First-principles data

At the HSE06 on r²SCAN geometries level, the indium vacancy in the phosphorus core of the 30° Shockley partial in InP (space group F4̄3m) (Burgers vector 1/6⟨112⟩, line along ⟨110⟩, glide plane (111), core structure: glide set, with its core atoms paired along the line, one defect per 16.7 Å of line) (remark: the same calculation in r2SCAN missed its lab check in Si; includes the potential of a charged line, which depends on the cell; a neighbour fills the vacancy at the core or in the bulk) shows a binding energy to the dislocation (positive = attractive) at a Fermi level 0.55 eV above the VBM of 0.96 eV and a binding energy to the dislocation (positive = attractive) at a Fermi level 1.29 eV above the VBM of 1.16 eV.
At the DFT (r2SCAN) level, Mg_Zn at the perfect screw dislocation in ZnS (space group F4̄3m) (Burgers vector 1/2⟨110⟩, line along ⟨110⟩, core structure: shuffle set, in the middle of a six-membered ring, one defect per 15.2 Å of line) (remark: this method missed its lab check in Si) shows a defect–dislocation interaction energy at defect charge q = 0, with attraction counted as positive of 0.32 eV.
According to DFT (r2SCAN), substitutional Ge on the As site at the As-core 90° Shockley partial in GaAs (space group F4̄3m) (Burgers vector 1/6⟨112⟩, line along ⟨110⟩, glide plane (111), core structure: glide set, with the double-period reconstruction, one defect per 16.0 Å of line) (remark: this method missed its lab check in Si; includes the potential of a charged line, which depends on the cell) has a binding energy to the dislocation (positive = attractive) at a Fermi level 0.2 eV above the VBM of 0.90 eV and a binding energy to the dislocation (positive = attractive) at a Fermi level 0.82 eV above the VBM of 0.90 eV.
According to dielectric-dependent r²SCAN hybrid on r²SCAN geometries, substitutional F on the C site at the Si-core 90° Shockley partial in SiC (space group F4̄3m) (Burgers vector 1/6⟨112⟩, line along ⟨110⟩, glide plane (111), core structure: glide set, with the double-period reconstruction, one defect per 12.3 Å of line) (remark: the same calculation in r2SCAN missed its lab check in Si) has a segregation energy from the bulk (charge state +2) to the dislocation core (charge state +1), Fermi level at mid-gap, sign chosen so that positive means attraction of 2.30 eV.
At the RPBE on PBEsol geometries level, Sn_W at a ⟨100⟩-type edge dislocation in W (space group Im3̄m) (b = ⟨100⟩, line direction ⟨011⟩, slip plane (011), defect spacing of 8.9 Å along the line) (remark: the same calculation in r2SCAN missed its lab check) shows an Eb to the dislocation, positive if attractive of 1.76 eV.
At the HSE06 on r²SCAN geometries level, H on N's site at the threading edge (a-type) dislocation in GaN (space group P63mc) (Burgers vector 1/3⟨11-20⟩, line along [0001], glide plane (1-100), core structure: 8 ring, one defect per 10.4 Å of line) (remark: the same calculation in r2SCAN missed its lab check in Si; the clean core has a lower form, which was corrected for; the core shifts or is rebuilt, so it depends on the defects' spacing) shows a segregation energy from the bulk (charge state +2) to the dislocation core (charge state 0), Fermi level at mid-gap, sign chosen so that positive means attraction of 3.17 eV, a defect–dislocation interaction energy at defect charge q = +2, with attraction counted as positive of 2.68 eV and a defect–dislocation interaction energy at defect charge q = 0, with attraction counted as positive of 4.51 eV.
According to HSE06 on r²SCAN geometries, Zr_Si at a 60-degree perfect dislocation in Si (space group Fd3̄m) (Burgers vector 1/2⟨110⟩, line along ⟨110⟩, glide plane (111), core structure: glide set, with a 5/7 ring and its core atoms paired along the line, one defect per 15.4 Å of line) (remark: the same calculation in r2SCAN missed its lab check) has a binding energy to the dislocation (positive = attractive) at a Fermi level 0.23 eV above the VBM of 1.87 eV and a binding energy to the dislocation (positive = attractive) at a Fermi level 0.73 eV above the VBM of 1.69 eV.
At the dielectric-dependent r²SCAN hybrid on r²SCAN geometries level, As_N at the perfect screw dislocation in BN (space group F4̄3m) (Burgers vector 1/2⟨110⟩, line along ⟨110⟩, lowest-energy core found, one defect per 10.2 Å of dislocation line) (remark: the same calculation in r2SCAN missed its lab check in Si) shows a defect–dislocation interaction energy at defect charge q = 0, with attraction counted as positive of 1.16 eV.
At the dielectric-dependent r²SCAN hybrid on r²SCAN geometries level, N interstitial at the c-screw threading dislocation of AlN (space group P6₃mc) (Burgers vector b = [0001], ξ ∥ [0001], most stable core structure found, defect spacing of 10.0 Å along the dislocation line) (remark: the same calculation in r2SCAN missed its lab check in Si) shows a defect–dislocation interaction energy at defect charge q = -1, with attraction counted as positive of 5.05 eV.
At the r²SCAN on PBEsol geometries level, Os on Ta's site at the 1/2⟨111⟩ edge dislocation in Ta (space group Im-3m) (Burgers vector 1/2⟨111⟩, line along ⟨112⟩, glide plane (110), one defect per 8.0 Å of line) (remark: this method missed its lab check) shows an Eb to the dislocation, positive if attractive of 0.11 eV.
According to HSE06 on r²SCAN geometries, substitutional C on the As site at the As-core 30° Shockley partial in BAs (space group F4̄3m) (Burgers vector 1/6⟨112⟩, line along ⟨110⟩, glide plane (111), core structure: glide set, with its core atoms paired along the line, one defect per 13.5 Å of line) (remark: the same calculation in r2SCAN missed its lab check in Si; includes the potential of a charged line, which depends on the cell) has a defect–dislocation interaction energy at defect charge q = -1, with attraction counted as positive of 0.89 eV.
At the DFT (PBEsol) level, S_i at the pure edge dislocation, b = (1/2)⟨110⟩, in Al (space group Fm3̄m) (dislocation with b = 1/2⟨110⟩ lying along ⟨112⟩ in the (111) slip plane, defect–image distance 9.8 Å along the line) (remark: the same calculation in r2SCAN missed its lab check) shows an Eb to the dislocation, positive if attractive of 1.78 eV.
At the RPBE on PBEsol geometries level, indium replacing niobium at the pure edge (1/2)⟨111⟩ dislocation in Nb (space group Im3̄m) (dislocation with b = 1/2⟨111⟩ lying along ⟨112⟩ in the (110) slip plane, defect–image distance 8.0 Å along the line) (remark: the same calculation in r2SCAN missed its lab check in other metals) shows an Eb to the dislocation, positive if attractive of 0.15 eV.
According to DFT (PBEsol), N_i at the pure edge dislocation, b = (1/2)⟨110⟩, in Ag (space group Fm3̄m) (dislocation with b = 1/2⟨110⟩ lying along ⟨112⟩ in the (111) slip plane, defect–image distance 9.9 Å along the line) (remark: the same calculation in r2SCAN missed its lab check) has an Eb to the dislocation, positive if attractive of 0.34 eV.
At the HSE06 on r²SCAN geometries level, Te dopant at an Ge lattice site, 1/2⟨110⟩{001} Lomer edge dislocation, in Ge (space group Fd3̄m) (Burgers vector 1/2⟨110⟩, line along ⟨110⟩, glide plane (001), core structure: 5/7 ring, one defect per 16.1 Å of line) (remark: the same calculation in r2SCAN missed its lab check in Si; an electronic state is unsure; the crystal between the cell's cores is strongly sheared) shows a defect–dislocation binding energy (>0 attractive), Fermi level 12% up the band gap, core charge +1, bulk charge +2 of 0.57 eV and a defect–dislocation interaction energy at defect charge q = +1, with attraction counted as positive of 1.07 eV.
According to HSE06 on r²SCAN geometries, substitutional Ga on the P site at the B-core 30° Shockley partial in BP (space group F4̄3m) (Burgers vector 1/6⟨112⟩, line along ⟨110⟩, glide plane (111), core structure: glide set, with its core atoms paired along the line, one defect per 12.8 Å of line) (remark: the same calculation in r2SCAN missed its lab check in Si) has a binding energy to the dislocation (positive = attractive) at a Fermi level 0.16 eV above the VBM of 1.39 eV and a binding energy to the dislocation (positive = attractive) at a Fermi level 1.69 eV above the VBM of 0.20 eV.
At the DFT (r2SCAN) level, substitutional O on the As site at the Al-core 90° Shockley partial in AlAs (space group F4̄3m) (Burgers vector 1/6⟨112⟩, line along ⟨110⟩, glide plane (111), core structure: glide set, with the double-period reconstruction, one defect per 16.1 Å of line) (remark: this method missed its lab check in Si; includes the potential of a charged line, which depends on the cell) shows a binding energy to the dislocation (positive = attractive) at a Fermi level 0.78 eV above the VBM of 1.47 eV and a binding energy to the dislocation (positive = attractive) at a Fermi level 1.29 eV above the VBM of 1.32 eV.